We ran LDA on r²SCAN+rVV10 geometries on the 180° ferroelectric domain wall on (110) in tetragonal BaTiO3 (equibiaxial strain of -1% transverse to the polar axis) (remark: not checked against measurements) and found that its EDW is 19.7 mJ/m².
When the 180° ferroelectric domain wall on (100) in tetragonal KNbO3 (equibiaxial strain of -3% transverse to the polar axis) is calculated with r²SCAN+rVV10 (remark: not checked against measurements), the EDW is 42.2 mJ/m², the polarisation difference between the two domains separated by the wall is 123.7 μC/cm2, the interfacial expansion normal to the DW is 3 pm and the largest Bloch-like polar displacement in the wall is 0.000 Å.
When the 180° wall between polar domains on the (31-40) plane of wurtzite ZnO (IDB* inversion domain boundary, kinks every 3½ unit cells, wall step by motion of these kinks) is calculated with LDA on r²SCAN+rVV10 geometries (remark: not checked against measurements), the EDW is 209 mJ/m² and the energy barrier for domain-wall motion by one step, per unit area is 71.0 mJ/m².
We ran PBEsol on the 180° wall between polar domains on the (10-10) plane of wurtzite ZnS (zigzag IDB*, -4% biaxial strain in the c-plane) (remark: not checked against measurements) and found that its EDW is 206.1 mJ/m², its energy barrier for domain-wall motion by one step, per unit area is 357.0 mJ/m² and its polarisation difference between the two domains separated by the wall is 144.9 μC/cm2.
When the 180° wall between polar domains on the (11-20) plane of wurtzite CuI (armchair-type inversion domain boundary, (0001) biaxial strain +3%) is calculated with r²SCAN+rVV10 (remark: not checked against measurements), the EDW is 37.9 mJ/m², the energy barrier for domain-wall motion by one step, per unit area is 61.2 mJ/m², the electric field that suppresses the barrier to collective motion of the entire domain wall at 0 K is 22 MV/cm and the polarisation difference between the two domains separated by the wall is 49.4 μC/cm2.
When the 180° wall between polar domains on the (10-10) plane of wurtzite SiC (zigzag IDB*, +4% biaxial strain in the c-plane) is calculated with PBEsol (remark: not checked against measurements), the EDW is 380.9 mJ/m², the energy barrier for domain-wall motion by one step, per unit area is 778.7 mJ/m² and the polarisation difference between the two domains separated by the wall is 351.0 μC/cm2.
When the (010) 180° domain wall in orthorhombic Pca21 ZrO2 (with the tetragonal pattern reversed and the polar layers in register, which is locally Pbca, strained across the polar axis by +3% along a and 0% along b) is calculated with r2SCAN (remark: not checked against measurements), the EDW is 41.8 mJ/m², the energy barrier for rigid translation of the entire wall by one step, O crossing the cation plane is 200.0 mJ/m² and the ΔP across the domain wall (oxygen crossing the cation plane) is 146.0 μC/cm2.
When the 180° domain wall on (21-30) in wurtzite AlN (an IDB* with a kink every 2½ cells, whose step moves those kinks, at -2% biaxial strain across the polar axis) is calculated with r²SCAN+rVV10 (remark: not checked against measurements), the EDW is 321.7 mJ/m², the energy barrier for domain-wall motion by one step, per unit area is 247.4 mJ/m², the electric field that suppresses the barrier to collective motion of the entire domain wall at 0 K is 31 MV/cm and the polarisation difference between the two domains separated by the wall is 289.3 μC/cm2.
We ran r²SCAN+rVV10 on the 180° domain wall on (11-20) in wurtzite ZnSe (the armchair inversion boundary, at +3% biaxial strain across the polar axis) (remark: not checked against measurements) and found that its EDW is 133.9 mJ/m², its energy barrier for domain-wall motion by one step, per unit area is 107.8 mJ/m² and its polarisation difference between the two domains separated by the wall is 109.5 μC/cm2.
We ran HSE06 on r²SCAN+rVV10 geometries on the 180° wall between polar domains on the (11-20) plane of wurtzite Al0.917La0.083N ((11-20) armchair IDB, one 240-site random-alloy cell) (remark: not checked against measurements) and found that its EDW is 220 mJ/m² and its average barrier to domain-wall displacement by one step with the wall constrained to stay planar is 272 mJ/m².
When the 180° wall between polar domains on the (10-10) plane of wurtzite Al0.926Mg0.037Zr0.037N (IDB*-type inversion domain wall (zigzag), one random occupation of a 216-site cell) is calculated with HSE06 on r²SCAN+rVV10 geometries (remark: not checked against measurements), the EDW is 218 mJ/m² and the average barrier to domain-wall displacement by one step with the wall constrained to stay planar is 472 mJ/m².
We ran r2SCAN on the 180° domain wall on (010) in polar orthorhombic (Pca21) Hf0.5Zr0.5O2 (with the tetragonal pattern reversed and the polar layers in register, which is locally Pbca, cations ordered in planes that alternate along c, at -1% biaxial strain across the polar axis) (remark: not checked against measurements) and found that its EDW is -40.4 mJ/m², its energy barrier for rigid translation of the entire wall by one step, O crossing the cation plane is 203.9 mJ/m² and its ΔP across the domain wall (oxygen crossing the cation plane) is 135.1 μC/cm2.
When the 180° wall between polar domains on the (10-10) plane of wurtzite Al0.741Mg0.130Hf0.130N (IDB*-type inversion domain wall (zigzag), one random occupation of a 216-site cell) is calculated with r²SCAN on r²SCAN+rVV10 geometries (remark: not checked against measurements), the EDW is 167 mJ/m² and the average barrier to domain-wall displacement by one step with the wall constrained to stay planar is 345 mJ/m².
We ran LDA on r²SCAN+rVV10 geometries on the (100) 180° domain wall in orthorhombic Pca21 Hf0.75Zr0.25O2 (with the tetragonal pattern reversed and the polar layers in register, cations ordered with one Zr in each 12-atom cell) (remark: not checked against measurements) and found that its EDW is 244.5 mJ/m² and its energy barrier for rigid translation of the entire wall by one step, O crossing the cation plane is 56.8 mJ/m².
We ran LDA on r²SCAN+rVV10 geometries on the 180° domain wall on (11-20) in wurtzite BeO (the armchair inversion boundary) (remark: not checked against measurements) and found that its EDW is 285.9 mJ/m² and its energy barrier for domain-wall motion by one step, per unit area is 307.2 mJ/m².
We ran RPA@r²SCAN on r²SCAN+rVV10 geometries on the 180° wall between polar domains on the (10-10) plane of wurtzite CdSe (zigzag inversion domain boundary IDB*) (remark: not checked against measurements; in a short cell, with convergence untested) and found that its EDW is 106 mJ/m² and its energy barrier for domain-wall motion by one step, per unit area is 184.0 mJ/m².
We ran PBEsol on the (010) 180° domain wall in orthorhombic Pca21 HfO2 (-1% biaxial strain across the polar axis, wall with polar layers in register and the tetragonal pattern reversed (locally Pbca)) (remark: not checked against measurements) and found that its EDW is -49.8 mJ/m², its DW motion barrier for a uniform one-step displacement of the whole wall, O confined to its cation tetrahedron is 510.3 mJ/m² and its change of P across the DW, with O remaining inside its cation tetrahedron is 114.8 μC/cm2.
When the 180° wall between polar domains on the (10-10) plane of wurtzite Al0.917Mg0.056Ta0.028N (IDB*-type inversion domain wall (zigzag), one random occupation of a 216-site cell) is calculated with HSE06 on r²SCAN+rVV10 geometries (remark: not checked against measurements), the EDW is 229 mJ/m² and the average barrier to domain-wall displacement by one step with the wall constrained to stay planar is 522 mJ/m².
When the 180° domain wall on (11-20) in wurtzite InN (the armchair inversion boundary, at +2% biaxial strain across the polar axis) is calculated with r²SCAN+rVV10 (remark: not checked against measurements; one structure has almost no gap), the EDW is 230.8 mJ/m² and the energy barrier for domain-wall motion by one step, per unit area is 160.0 mJ/m².
When the 180° wall between polar domains on the (11-20) plane of wurtzite MgTe (armchair-type inversion domain boundary, (0001) biaxial strain -3%) is calculated with HSE06 on r²SCAN+rVV10 geometries (remark: not checked against measurements), the EDW is 95.3 mJ/m² and the energy barrier for domain-wall motion by one step, per unit area is 103.9 mJ/m².
When the 180° wall between polar domains on the (11-20) plane of wurtzite Zn0.833Ca0.167O ((11-20) armchair IDB, one 240-site random-alloy cell) is calculated with HSE06 on r²SCAN+rVV10 geometries (remark: not checked against measurements), the EDW is 145 mJ/m² and the average barrier to domain-wall displacement by one step with the wall constrained to stay planar is 110 mJ/m².
We ran r²SCAN+rVV10 on the 180° wall between polar domains on the (10-10) plane of wurtzite GaN (zigzag IDB*, -1% biaxial strain in the c-plane) (remark: not checked against measurements) and found that its EDW is 363 mJ/m², its energy barrier for domain-wall motion by one step, per unit area is 604.3 mJ/m², its electric field that suppresses the barrier to collective motion of the entire domain wall at 0 K is 30 MV/cm and its polarisation difference between the two domains separated by the wall is 276.6 μC/cm2.
We ran r²SCAN on r²SCAN+rVV10 geometries on the 180° domain wall on (10-10) in wurtzite Al0.833Mg0.083Zr0.083N (the zigzag inversion boundary IDB*, one random arrangement of 216 sites) (remark: not checked against measurements) and found that its EDW is 200 mJ/m².
We ran HSE06 on r²SCAN+rVV10 geometries on the 180° wall between polar domains on the (11-20) plane of wurtzite Al0.667Sc0.167Y0.167N ((11-20) armchair IDB, one 240-site random-alloy cell) (remark: not checked against measurements) and found that its EDW is 184 mJ/m² and its average barrier to domain-wall displacement by one step with the wall constrained to stay planar is 137 mJ/m².
We ran PBEsol on the 180° domain wall on (10-10) in wurtzite BN (the zigzag inversion boundary IDB*) (remark: not checked against measurements) and found that its EDW is 825.3 mJ/m², its energy barrier for domain-wall motion by one step, per unit area is 1587.8 mJ/m² and its polarisation difference between the two domains separated by the wall is 426.7 μC/cm2.
When the 180° wall between polar domains on the (10-10) plane of wurtzite Al0.741Sc0.130Y0.130N (IDB*-type inversion domain wall (zigzag), one random occupation of a 216-site cell) is calculated with r²SCAN+rVV10 (remark: not checked against measurements), the EDW is 159 mJ/m² and the average barrier to domain-wall displacement by one step with the wall constrained to stay planar is 388 mJ/m².
We ran r²SCAN+rVV10 on the 180° domain wall on (11-20) in R3c LiTaO3 (Y wall, -1% biaxial strain perpendicular to the polar axis) (remark: not checked against measurements) and found that its EDW is 90.4 mJ/m², its energy barrier for domain-wall motion by one step, per unit area is 33.5 mJ/m², its electric field that suppresses the barrier to collective motion of the entire domain wall at 0 K is 4.3 MV/cm, its polarisation difference between the two domains separated by the wall is 126.5 μC/cm2, its interfacial expansion normal to the DW is 1 pm and its largest Bloch-like polar displacement in the wall is 0.03 Å.
We ran r²SCAN+rVV10 on the 180° wall between polar domains on the (11-20) plane of wurtzite Al0.500Sc0.250Y0.250N ((11-20) armchair IDB, one 240-site random-alloy cell) (remark: not checked against measurements) and found that its EDW is 171 mJ/m² and its average barrier to domain-wall displacement by one step with the wall constrained to stay planar is 127 mJ/m².
We ran LDA on r²SCAN+rVV10 geometries on the 180° domain wall on (10-10) in wurtzite Al0.870Sc0.130N (the zigzag inversion boundary IDB*, one random arrangement of 216 sites) (remark: not checked against measurements) and found that its EDW is 211 mJ/m² and its average barrier to domain-wall displacement by one step with the wall constrained to stay planar is 480 mJ/m².
We ran LDA on r²SCAN+rVV10 geometries on the 180° wall between polar domains on the (10-10) plane of wurtzite Ga0.565Sc0.435N (IDB*-type inversion domain wall (zigzag), one random occupation of a 216-site cell) (remark: not checked against measurements) and found that its EDW is 203 mJ/m² and its average barrier to domain-wall displacement by one step with the wall constrained to stay planar is 238 mJ/m².